{"compound": "hydrogen interstitial (H_i) in a-In-W-Zn-O with In:W:Zn = 3:1:2", "system": "structure 5, 155 atoms per cell", "method": "HSE06 (relaxed in HSE06) + transition-state theory with r2SCAN prefactors", "remark": "a learned potential made the glass; the activation energy is too high, to judge by measurements on In-Ga-Zn oxides", "log D (base 10, D in cm²/s) at 100 °C with EF pinned at the CBM and trapping in the -1 charge state": -29.8, "log D (base 10, D in cm²/s) at 200 °C with EF pinned at the CBM and trapping in the -1 charge state": -23.8, "log D (base 10, D in cm²/s) at 300 °C with EF pinned at the CBM and trapping in the -1 charge state": -19.9, "log D (base 10, D in cm²/s) at 400 °C with EF pinned at the CBM and trapping in the -1 charge state": -17.2}
{"compound": "interstitial H in amorphous In-Ga-Zn oxide (In:Ga:Zn = 3:2:1)", "system": "174-atom sample no. 3", "method": "r2SCAN + transition-state theory", "remark": "a learned potential made the glass; the activation energy is too high, to judge by measurements", "log D (base 10, D in cm²/s) for the +1 charge state at 100 °C": -18.2}
{"compound": "hydrogen interstitial (H_i) in a-In-Ga-Zn-O with In:Ga:Zn = 2:1:2", "system": "structure 7, 161 atoms per cell", "method": "DD-PBE0 + transition-state theory with r2SCAN prefactors", "remark": "a learned potential made the glass; the activation energy is too high, to judge by measurements", "log D (base 10, D in cm²/s) for the +1 charge state at 100 °C": -18.5, "log D (base 10, D in cm²/s) for the +1 charge state at 200 °C": -14.7, "log D (base 10, D in cm²/s) for the +1 charge state at 300 °C": -12.3, "log D (base 10, D in cm²/s) for the +1 charge state at 400 °C": -10.6}
{"compound": "interstitial hydrogen in amorphous tin zinc oxide (Sn:Zn = 1:2)", "system": "structure 4, 154 atoms per cell", "method": "HISS + transition-state theory with r2SCAN prefactors", "remark": "a learned potential made the glass; the activation energy is too high, to judge by measurements on In-Ga-Zn oxides", "log D (base 10, D in cm²/s) for the +1 charge state at 100 °C": -14.6, "log D (base 10, D in cm²/s) for the +1 charge state at 200 °C": -12.0, "log D (base 10, D in cm²/s) for the +1 charge state at 300 °C": -10.3, "log D (base 10, D in cm²/s) for the +1 charge state at 400 °C": -9.2}
{"compound": "hydrogen interstitial (H_i) in a-In-Si-Zn-O with In:Si:Zn = 3:1:2", "system": "structure 3, 145 atoms per cell", "method": "HISS + transition-state theory with r2SCAN prefactors", "remark": "a learned potential made the glass; the activation energy is too high, to judge by measurements on In-Ga-Zn oxides", "log D (base 10, D in cm²/s) at 100 °C with EF pinned at the CBM and trapping in the -1 charge state": -17.7, "log D (base 10, D in cm²/s) at 200 °C with EF pinned at the CBM and trapping in the -1 charge state": -14.3, "log D (base 10, D in cm²/s) at 300 °C with EF pinned at the CBM and trapping in the -1 charge state": -12.1, "log D (base 10, D in cm²/s) at 400 °C with EF pinned at the CBM and trapping in the -1 charge state": -10.6}
{"compound": "hydrogen interstitial (H_i) in low-density amorphous InGaZnO4, density 4.75 g/cc", "system": "structure 3, 168 atoms per cell", "method": "DD-PBE0 + transition-state theory with r2SCAN prefactors", "remark": "a learned potential made the glass; the activation energy is too high, to judge by measurements", "log D (base 10, D in cm²/s) at 100 °C with EF pinned at the CBM and trapping in the -1 charge state": -26.9, "log D (base 10, D in cm²/s) at 200 °C with EF pinned at the CBM and trapping in the -1 charge state": -21.6, "log D (base 10, D in cm²/s) at 300 °C with EF pinned at the CBM and trapping in the -1 charge state": -18.1, "log D (base 10, D in cm²/s) at 400 °C with EF pinned at the CBM and trapping in the -1 charge state": -15.7}
{"compound": "interstitial hydrogen in amorphous gallium zinc oxide (Ga:Zn = 2:1)", "system": "averaged over samples", "method": "HSE06 + transition-state theory with r2SCAN prefactors", "remark": "a learned potential made the glass; the activation energy is too high, to judge by measurements", "log D (base 10, D in cm²/s) for the +1 charge state at 100 °C": -17.5}
{"compound": "interstitial H in amorphous In-Ga-Zn oxide (In:Ga:Zn = 1:4:1)", "system": "174-atom sample no. 5", "method": "DD-PBE0 + transition-state theory with r2SCAN prefactors", "remark": "a learned potential made the glass; the activation energy is too high, to judge by measurements", "log D (base 10, D in cm²/s) for the +1 charge state at 100 °C": -20.6, "log D (base 10, D in cm²/s) for the +1 charge state at 200 °C": -16.4, "log D (base 10, D in cm²/s) for the +1 charge state at 300 °C": -13.6, "log D (base 10, D in cm²/s) for the +1 charge state at 400 °C": -11.7}
{"compound": "interstitial H in amorphous In2O3 (in cells of 150 atoms)", "system": "structure 6, 150 atoms per cell", "method": "HSE06 (relaxed in HSE06) + transition-state theory with r2SCAN prefactors", "remark": "a learned potential made the glass; the activation energy is too high, to judge by measurements on In-Ga-Zn oxides", "log D (base 10, D in cm²/s) for the +1 charge state at 100 °C": -20.2, "log D (base 10, D in cm²/s) for the +1 charge state at 200 °C": -16.1, "log D (base 10, D in cm²/s) for the +1 charge state at 300 °C": -13.3, "log D (base 10, D in cm²/s) for the +1 charge state at 400 °C": -11.4}
{"compound": "V_O in a-In-Zn-O (In:Zn = 1:1)", "system": "structure 4, 162 atoms per cell", "method": "HSE06 + transition-state theory with r2SCAN prefactors", "remark": "a learned potential made the glass; not checked against measurements", "log D (base 10, D in cm²/s) at 200 °C with EF pinned at the CBM and trapping in the 0 charge state": -16.6, "log D (base 10, D in cm²/s) at 300 °C with EF pinned at the CBM and trapping in the 0 charge state": -14.0}
{"compound": "interstitial hydrogen in amorphous gallium zinc oxide (Ga:Zn = 5:1)", "system": "averaged over samples", "method": "HISS + transition-state theory with r2SCAN prefactors", "remark": "a learned potential made the glass; the activation energy is too high, to judge by measurements", "log D (base 10, D in cm²/s) for the +1 charge state at 100 °C": -20.5}
{"compound": "interstitial H in amorphous In-Ga-Zn oxide (In:Ga:Zn = 4:1:1)", "system": "174-atom sample no. 6", "method": "DD-PBE0 + transition-state theory with r2SCAN prefactors", "remark": "a learned potential made the glass; the activation energy is too high, to judge by measurements", "log D (base 10, D in cm²/s) for the +1 charge state at 100 °C": -21.7, "log D (base 10, D in cm²/s) for the +1 charge state at 200 °C": -17.0, "log D (base 10, D in cm²/s) for the +1 charge state at 300 °C": -13.9, "log D (base 10, D in cm²/s) for the +1 charge state at 400 °C": -11.8}
{"compound": "O-site vacancy in amorphous quaternary In–Ga–Zn–O, In:Ga:Zn = 3:1:2", "system": "structure 6, 168 atoms per cell", "method": "HSE06 (relaxed in HSE06) + transition-state theory with r2SCAN prefactors", "remark": "a learned potential made the glass; not checked against measurements; corrected for the glass's own relaxation; a lower path may be missing", "log D (base 10, D in cm²/s) for the +2 charge state at 100 °C": -21.2}
{"compound": "interstitial hydrogen in amorphous indium tin oxide (In:Sn = 9:1)", "system": "structure 3, 153 atoms per cell", "method": "HSE06 + transition-state theory with r2SCAN prefactors", "remark": "a learned potential made the glass; the activation energy is too high, to judge by measurements on In-Ga-Zn oxides", "log D (base 10, D in cm²/s) for the +1 charge state at 100 °C": -17.5, "log D (base 10, D in cm²/s) for the +1 charge state at 200 °C": -13.9, "log D (base 10, D in cm²/s) for the +1 charge state at 300 °C": -11.6, "log D (base 10, D in cm²/s) for the +1 charge state at 400 °C": -10.0}
{"compound": "interstitial hydrogen in amorphous SnO2", "system": "structure 5, 156 atoms per cell", "method": "HSE06 (relaxed in HSE06) + transition-state theory with r2SCAN prefactors", "remark": "a learned potential made the glass; the activation energy is too high, to judge by measurements on In-Ga-Zn oxides", "log D (base 10, D in cm²/s) for the +1 charge state at 100 °C": -16.0, "log D (base 10, D in cm²/s) for the +1 charge state at 200 °C": -13.0, "log D (base 10, D in cm²/s) for the +1 charge state at 300 °C": -10.9, "log D (base 10, D in cm²/s) for the +1 charge state at 400 °C": -9.5}